r²SCAN run on CdTeO3 (P21/c) finished: E_hull = 0.0 meV atom⁻¹, energy of cohesion = 3.61 eV/atom, calculated density = 6.30 g/cm³, spin-orbit-corrected formation energy per atom = -1.227 eV/atom; vs measured: CdTeO3 (amorphous): formation enthalpy = -618 kJ/mol; CdTeO3 (cubic): density = 5.99 g/cm³